Calculated properties

According to r²SCAN+SOC, F substituting for N in Hf3AlN in Cmcm (1 in 6) (remark: doubtful: it includes the strain energy of another functional's geometry) has a substitution energy of 0.94 eV.
According to SOGGA11, the P$_{O}$ defect (2-fold site) in orthorhombic RbIO$_{3}$ in Pmn2$_{1}$ (sublattice concentration 1/24) (remark: doubtful: it includes the strain energy of another functional's geometry) has a substitution energy of 3.17 eV.
At the PBEsol level, the Na$_{Mo}$ defect in cubic Mo$_{3}$Al$_{2}$C in P4$_{1}$32 (sublattice concentration 1/12) shows a substitution energy of 2.24 eV.
According to HSE06, the Al$_{Hg}$ defect in monoclinic CuHgF$_{5}$ in C2/m (sublattice concentration 1/4) has a substitution energy of -9.21 eV.
At the PBEsol level, the Fe$_{Ru}$ defect (site 2 of 3) in rhombohedral BiRu$_{3}$O$_{6}$ in R3 (sublattice concentration 1/9) shows a substitution energy of -1.11 eV.
At the r2SCAN level, Cu substituting for Mg in MgSnSb2 in I-42d (1 in 10) shows a substitution energy of 1.44 eV.
According to HSE06, the P$_{S}$ defect (next to 3 Re) in rhombohedral Re$_{3}$SnS$_{4}$Te$_{4}$ in R3m (sublattice concentration 1/16) (remark: doubtful: it includes the strain energy of another functional's geometry) has a substitution energy of 0.66 eV.
According to r2SCAN, the As$_{Te}$ defect (site 4 of 5) in rhombohedral Cd$_{2}$Zn$_{3}$Te$_{5}$ in R3m (sublattice concentration 1/20) has a substitution energy of 1.42 eV.
According to r2SCAN, the Zr$_{Ag}$ defect (site 1 of 2) in orthorhombic Ag$_{3}$PS$_{4}$ in Pmn2$_{1}$ (sublattice concentration 1/12) has a substitution energy of -1.09 eV.
According to r2SCAN, Ag substituting for Pb (site 1 of 2) in Pb2ZrNbO6 in R3m (1 in 8) (remark: doubtful) has a substitution energy of -0.05 eV.
At the r²SCAN+SOC level, the Y$_{Zr}$ defect in hexagonal ZrNiGa in P-62m (sublattice concentration 1/9) (remark: doubtful: it includes the strain energy of another functional's geometry) shows a substitution energy of 0.20 eV.
At the PBEsol level, the I$_{Te}$ defect (site 2 of 3) in orthorhombic Hg$_{3}$Zn$_{2}$Te$_{5}$ in F222 (sublattice concentration 1/15) shows a substitution energy of 0.28 eV.
At the HSE06 level, the P$_{Se}$ defect (2-fold site) in orthorhombic Na$_{2}$ZnGe$_{2}$Se$_{6}$ in Fmmm (sublattice concentration 1/24) shows a substitution energy of 1.83 eV.
According to PBEsol+D3, the H$_{O}$ defect (1-fold site) in rhombohedral Ag$_{3}$AsO$_{4}$ in R3c (sublattice concentration 1/16) (remark: doubtful: it includes the strain energy of another functional's geometry) has a substitution energy of 2.24 eV.
At the r²SCAN+SOC level, the Mo$_{Ti}$ defect in tetragonal Ti$_{2}$TaMn in P4/mmm (sublattice concentration 1/16) (remark: doubtful: it includes the strain energy of another functional's geometry) shows a substitution energy of 0.11 eV.
According to HSE06, the Ca$_{Ba}$ defect in tetragonal Ba$_{2}$SrAu in P4/mmm (sublattice concentration 1/16) has a substitution energy of 0.12 eV.
At the LDA level, the Au$_{Cd}$ defect (site 1 of 3) in monoclinic Cd$_{3}$ZnSSe$_{3}$ in Pm (sublattice concentration 1/12) (remark: doubtful: it includes the strain energy of another functional's geometry) shows a substitution energy of 2.22 eV.
According to HSE06, the P$_{Se}$ defect (site 4 of 4) in triclinic Pt$_{4}$SSe$_{4}$Te$_{3}$ in P1 (sublattice concentration 1/8) (remark: doubtful: it includes the strain energy of another functional's geometry) has a substitution energy of 0.34 eV.
At the HSE06 level, the In$_{Mg}$ defect in γ-Mg$_{2}$SiO$_{4}$ (sublattice concentration 1/16) (remark: doubtful: it includes the strain energy of another functional's geometry) shows a substitution energy of 6.34 eV.
According to r2SCAN, the P$_{O}$ defect (site 4 of 4) in monoclinic YScTa$_{2}$O$_{8}$ in C2 (sublattice concentration 1/16) has a substitution energy of 7.70 eV.
At the r²SCAN+SOC level, the Ge$_{Mo}$ defect (site 1 of 2) in hexagonal MoN in P6$_{3}$/mmc (sublattice concentration 1/16) (remark: doubtful: it includes the strain energy of another functional's geometry) shows a substitution energy of 3.27 eV.
At the rev-vdW-DF2 level, Pb substituting for Al in ScIn2AlN4 in R3m (1 in 4) (remark: doubtful: it includes the strain energy of another functional's geometry) shows a substitution energy of 5.60 eV.
According to HSE06, S substituting for Cl in a sheet of Li2HfCl6 (1 in 24) has a substitution energy of 3.01 eV.
According to BEEF-vdW, the Si$_{As}$ defect in monoclinic SrAsH in P2$_{1}$/m (sublattice concentration 1/16) (remark: doubtful: it includes the strain energy of another functional's geometry) has a substitution energy of 2.08 eV.
At the r2SCAN level, the Os$_{Ru}$ defect in tetragonal Ta$_{2}$RuNiSn$_{2}$ in I-42d (sublattice concentration 1/4) shows a substitution energy of 0.15 eV.
At the r²SCAN+D3(BJ) level, the P$_{S}$ defect (site 1 of 3) in monoclinic Ga$_{4}$TeS$_{3}$ in Cm (sublattice concentration 1/12) shows a substitution energy of 1.70 eV.
According to HSE06, the Se$_{Te}$ defect (site 1 of 2) in tetragonal YAgTe$_{2}$O$_{8}$ in I-4 (sublattice concentration 1/8) has a substitution energy of 0.62 eV.
According to r2SCAN, the Fe$_{Cr}$ defect in C15 NbCr$_{2}$ in Fd-3m (sublattice concentration 1/16) has a substitution energy of 0.30 eV.
At the HSE06 level, Si substituting for Sb in Hf2Sb in I4/mmm (1 in 16) shows a substitution energy of 0.33 eV.
According to PET-MAD-S 1.6 (machine-learned potential), the Mg$_{Ca}$ defect in rhombohedral CaAu$_{2}$Al in R-3m (sublattice concentration 1/8) has a substitution energy of 1.33 eV.
According to HSE06, the Sn$_{In}$ defect in B2 RhIn (sublattice concentration 1/16) (remark: doubtful: it includes the strain energy of another functional's geometry) has a substitution energy of 0.33 eV.
At the PET-OMat-S (machine-learned potential) level, the Mn$_{Sc}$ defect in monoclinic ScInTe$_{3}$ in Cc (sublattice concentration 1/6) (remark: doubtful: it includes the strain energy of another functional's geometry) shows a substitution energy of 2.97 eV.